Calculated properties

orthorhombic FeNi [Pmmn], (100) surface, thickness t = 3.8 Å by DFT (LDA) -> surface energy σ 3.33 J m⁻²
monoclinic Te5Se [C2] by DFT-PBEsol -> unit-cell parameter a 13.73 Å, unit-cell edge length b 4.301 Å, c 7.353 Å, density 6.469 g/cm3, average nearest-neighbour interatomic distance 2.802 Å, cell angle beta (conventional cell) 122.1 degrees